We ran PBEsol on Mn at the Σ5 (210)[001] symmetric tilt boundary in body-centred cubic Mo (1.13 solute atoms per nm²) (remark: the same calculation in r2SCAN missed its lab check) and found that its segregation energy at the most stable site, relative to the most stable site in bulk Mo (negative = bound) is -0.88 eV.